First-principles data

We ran r2SCAN+rVV10 on B substituting for C in MnCO3 (P2/c) (1 in 6) (remark: not the ground state; doubtful: it includes the strain energy of another functional's geometry) and found that its energy of substitution is -2.36 eV.